Simulation summary

r²SCAN with semicore states gives an In atom (bonded to 5 O at 2.05 to 2.39 Å) in In-Ga-Zn oxide (amorphous, 5:1:6 metal atomic ratio) (no defects, quench #6) (remark: such values missed their lab check, which had only other elements; a learned potential made the glass) a ¹¹⁵In quadrupolar coupling constant C_Q of -141 MHz.